Computed values

DFT-r2SCAN predicts that Ti2MnAl3 (P63/mmc) has an elastic tensor component C11 of 247 GPa, an elastic tensor component C12 of 43.8 GPa, an elastic tensor component C13 of 53.5 GPa, an elastic tensor component C33 of 234 GPa and an elastic tensor component C44 of 92.9 GPa.